{"formula": "GaSb3Se4Te2", "sg": "R3m", "case": "+0.8% biaxial strain in the (0001) plane", "xc": "HSE06", "computed Eg (direct) [eV]": 0.635}